α-cristobalite SiO2(101) with 4.9 single silanols per nm², reaction Hf-O-H* + Ti(OMe)4 → Hf-O-Ti(OMe)3* + MeOH (next cycle's ligand exchange; following O-H* + HfCl4 → O-HfCl3* + HCl and then O-HfCl3* + H2O → O-HfCl2(OH)* + HCl and then O-HfCl2(OH)* + H2O → O-HfCl(OH)2* + HCl and then O-HfCl(OH)2* + H2O → O-Hf(OH)3* + HCl; the grafted Hf is bonded to one O and one OH of the surface), 1.63 nm² cell by RPBE//r2SCAN+rVV10 (remark: r2SCAN+rVV10 missed its lab check on barriers) -> activation energy with respect to the adsorbed reactant 0.84 eV, ΔETS with reactants at infinite separation as reference 0.35 eV, Ea,rev (from adsorbed products) 0.71 eV, overall kinetic barrier for reaction and desorption (largest cumulative climb between any state and a later one) 0.84 eV
Si(100)-(2×1), with one H on each dimer atom, etch step (*Si)Si(OH)3 + H2O(g) + NH3(g) → *SiH + NH3(g) + Si(OH)4(g) (H2O breaking the last Si-Si back bond, with NH3 as the proton's relay; once the site has reacted with 2 H2O), 1.18 nm² cell by RPBE//r2SCAN+rVV10 (remark: r2SCAN+rVV10 missed its lab check on barriers) -> reaction barrier with respect to the adsorbed reactant 0.92 eV, saddle-point energy relative to the separated reactants 0.47 eV, reverse activation barrier relative to the adsorbed products 1.80 eV, overall barrier height with desorption, max(Ej − Ei) for state j after state i 0.92 eV